With r2SCAN+DMFT at 600 K with no U on the anions and a fixed double counting, paramagnetic, we obtain for Fe7AlN2 in Fm-3m (double counting: fixed, bands: r2scan, kelvin: 600) a charge gap of the paramagnetic DMFT solution of 0.0 eV, a largest long-lived local moment of the paramagnet along a single axis from dynamical mean-field theory of 2.62 Bohr magnetons and a largest DMFT instantaneous local moment m_inst along the spin quantisation axis of 2.84 Bohr magnetons.

With r2SCAN+rVV10, we obtain for ZrTaV2Se6 in P1 a density ρ of 6.65 g/cm3, an energy relative to the most stable decomposition products of 47 meV atom⁻¹ and a cohesive energy of 5.19 eV/atom.

With r²SCAN, we obtain for NdMn2Si2(105) surface in I4/mmm a vacuum work function of 3.63 eV.

With r2SCAN+DMFT at 600 K with a fixed double counting, we obtain for Na2Li4Ti4Te9 in P3m1 (double counting: fixed, bands: r2scan, kelvin: 600) a percentage of magnetic-ion-derived states at the poorer edge of the DMFT gap E_g, reported as 0 if E_g is zero or set by a wide band of 0.00 %.

Calculations on AuInHfF6 in P-1 with r²SCAN yield a formation energy from the elements of -3.07 eV/atom.

Calculations on NaLi2Mn4N3S(101) surface in P4mm with r²SCAN (remark: perhaps lowered by a distortion) yield a γ_surf of 0.34 J/m^2.

Calculations on Bi2Fe2O7(100) surface in Ima2 with r²SCAN (remark: perhaps lowered by a distortion) yield a γ_surf of 1.02 J/m^2.

With r2SCAN+rVV10, we obtain for Sn2IrO6 in P21/c a density ρ of 8.44 g/cm3, an energy relative to the most stable decomposition products of 22 meV atom⁻¹, a cohesive energy of 5.12 eV/atom and a density of states at the Fermi level of 0.19 per eV per atom.

Calculations on Fe7Co8In in Pm-3m with r²SCAN yield a shear modulus μ of 112 GPa and an elastic modulus of 282 GPa.

Calculations on Ni6FeO7 in C2/c with r2SCAN+U yield a maximum altermagnetic spin splitting of 0.96 eV, a mean altermagnetic spin-splitting energy ⟨ΔE⟩ of 0.329 eV and an E(lowest non-altermagnetic order) − E(lowest altermagnetic order) of 2.8 meV per magnetic atom.

Calculations on Ba2HfOS3 in Pnnm with r²SCAN yield a density ρ of 4.95 g/cm3, an energy relative to the most stable decomposition products of 290 meV atom⁻¹ and a cohesive energy of 5.51 eV/atom.

With r2SCAN+rVV10, we obtain for SrC3 in R-3m a formation energy from the elements of -0.07 eV/atom.

With r²SCAN, we obtain for γ-CuI in F-43m a shear modulus μ of 16 GPa and an elastic modulus of 42 GPa.

Calculations on InGaV2O6 in P-6m2 with r2SCAN+U (remark: the magnetic order is undecided) yield a largest atom-resolved magnetic moment of 1.66 Bohr magnetons, a magnetisation μ_0M of 0.41 T and an energy gain of the FM state over the most stable alternative spin configuration of 0.0 meV per magnetic atom.

Calculations on Y5N4 in R-3m with r²SCAN yield a density ρ of 4.83 g/cm3, an energy relative to the most stable decomposition products of 166 meV atom⁻¹, a cohesive energy of 5.99 eV/atom and a density of states at the Fermi level of 0.24 per eV per atom.

With r²SCAN, we obtain for MoReC in P63mc a calculated electronic band gap of 0.00 eV.

With r2SCAN+rVV10, we obtain for Mg2Ga2PN5 in Cmc21 a mean atomic volume of 11.1 Å³ per atom.

With r2SCAN+rVV10, we obtain for selenious anhydride in P42/mbc (treated as non-magnetic) a calculated min. direct gap of 4.27 eV.

With r²SCAN, we obtain for ScZr3N5 in Pnma a net magnetization of 0.00 μ_B/atom.

With r2SCAN+rVV10, we obtain for CaSn3Se4 in Pm-3m a formation energy from the elements of -0.91 eV/atom.

With r2SCAN+rVV10, we obtain for In2GeSe5 in Cmce a density ρ of 5.14 g/cm3, an energy relative to the most stable decomposition products of 7 meV atom⁻¹ and a cohesive energy of 3.39 eV/atom.

With r²SCAN, we obtain for MoNi4P in Pmma a mean atomic volume of 11.4 Å³ per atom.

Calculations on W3Al8 in C2/m with r²SCAN yield a mean atomic volume of 14.9 Å³ per atom.

With r2SCAN+rVV10, we obtain for BiScIrO6 in P321 a formation energy from the elements of -1.75 eV/atom.